With PET-MAD-S 1.6 (machine-learned potential), we obtain for ScGaN2 (space group R-3m) (-0.5% biaxial strain in the (0001) plane) a mean atomic volume of 10.3 Å³ per atom.
Calculations on GaAl2N3 (space group I4/mmm) (-1.5% biaxial strain in the (100) plane) with PBEsol yield an electron band mass of 0.46 m0.
Calculations on half-Heusler ZrCoSb (space group F-43m) with r²SCAN yield a mean atomic volume of 18.6 Å³ per atom.
With LDA, we obtain for Zn2MgS3 (space group P3m1) a hole conductivity effective mass (directional harmonic mean) of 0.414 m0.
With PET-OMAD-S (machine-learned potential), we obtain for Cd3Pd2 (space group P-3m1) a mean atomic volume of 19.2 Å³ per atom.
Calculations on MoNaO2 (space group R-3m) (on the lattice of NaCoO2) with PBEsol yield a mean nearest-neighbour (NN) spacing of 2.095 Å and a ⟨d⟩ from the Mo site to its 6 NNs of 2.084 Å.
With PBEsol, we obtain for In2Pt (space group Fm-3m) a B_0 of 108 GPa.
Calculations on sphalerite zinc(II) selenide with PET-OMAD-S (machine-learned potential) yield an aggregate compressional wave velocity V_P of 4.310 km/s, a transverse elastic wave velocity in the polycrystal of 2.282 km/s and a Debye characteristic temperature from elastic data of 269.5 K. Experiment gives it a longitudinal speed of sound of 4.58 km/s, a transverse speed of sound of 2.46 km/s and a Debye temperature of 271 K (calorimetric, extrapolated to 0 K).